Computed values

baddeleyite-type NbNO (P21/c), (010) surface, 7.5 Å film by DFT-PBEsol => surface formation energy 2.9 J/m^2
CaPbS2(11-20) surface (R-3m, rhombohedral), 4.1-Å-thick slab by DFT-PBE (remark: doubtful: it includes the strain energy of another functional's geometry) => surface formation energy 0.4 J/m^2
In3GaN4 (Cm), (010) surface, 6.9 Å film by DFT-PBEsol => surface formation energy 1.4 J/m^2
D022 NbAl3(100) surface (I4/mmm, tetragonal), 7.6-Å-thick slab by optB88-vdW (remark: doubtful: it includes the strain energy of another functional's geometry) => surface formation energy 2.1 J/m^2
BaZnF4(010) surface (Cmc21, orthorhombic), 14.6-Å-thick slab by SevenNet-0 (machine-learned potential) => surface formation energy 0.3 J/m^2
HfTaN2(11-20) surface (P-6m2, hexagonal), 6.0-Å-thick slab by PET-OMAD-S (machine-learned potential) => surface formation energy 2.5 J/m^2
L10 NiFe (P4/mmm), (101) surface, 12.4 Å film by EAM (force field) => surface formation energy 1.8 J/m^2
ThSiO4(110) surface (I41/amd, tetragonal), 12.6-Å-thick slab by DFT-r2SCAN => surface formation energy 1.3 J/m^2
CSi3(100) surface (Fmm2, orthorhombic), 8.5-Å-thick slab by DFT-PBE => surface formation energy 1.2 J/m^2
HfTiSi4 (Amm2), (010) surface, 7.2 Å film by DFT-PBEsol => surface formation energy 2.2 J/m^2
Ti4C3N (R-3m), (11-20) surface, 4.5 Å film by DFT-PBEsol => surface formation energy 3.9 J/m^2
Fe4Ni (I4/m), (110) surface, 13.3 Å film by PET-OMat-S (machine-learned potential) => surface formation energy 2.5 J/m^2
Zr2TaC3(001) surface (I4/mmm, tetragonal), 6.9-Å-thick slab by DFT-PBEsol => surface formation energy 1.8 J/m^2
Cd3HgTe4(010) surface (Cm, monoclinic), 11.5-Å-thick slab by PET-OMat-S (machine-learned potential) => surface formation energy 0.1 J/m^2
NiMoP2(10-10) surface (P63/mmc, hexagonal), 8.7-Å-thick slab by PET-OMat-S (machine-learned potential) => surface formation energy 1.5 J/m^2
RuAl2(10-10) surface (P-3m1, trigonal), 9.9-Å-thick slab by PET-OMat-S (machine-learned potential) => surface formation energy 1.5 J/m^2
ZnZr2(101) surface (I4/mmm, tetragonal), 12.6-Å-thick slab by PET-OMat-S (machine-learned potential) => surface formation energy 1.7 J/m^2
Y2ScInN4 (Cm), (010) surface, 8.4 Å film by PET-MAD-S 1.6 (machine-learned potential) => surface formation energy 2.3 J/m^2
CaSb2(010) surface (P21/m, monoclinic), 10.7-Å-thick slab by DFT-PBE => surface formation energy 0.6 J/m^2
orthorhombic RhGe(100) surface, 8.5-Å-thick slab by PET-OMat-S (machine-learned potential) => surface formation energy 1.8 J/m^2
In3P2Sb(010) surface (Imm2, orthorhombic), 6.4-Å-thick slab by PBEsol+D3(BJ) => surface formation energy 1.0 J/m^2
C54 TiSi2 (Fddd), (010) surface, 8.2 Å film by DFT-PBEsol => surface formation energy 2.2 J/m^2
BaLi2GeS4(100) surface (I-42m, tetragonal), 13.4-Å-thick slab by DFT-PBE => surface formation energy 0.4 J/m^2
orthorhombic ZnSiN2(010) surface (Pna21, orthorhombic), 15.8-Å-thick slab by DFT-PBE => surface formation energy 1.9 J/m^2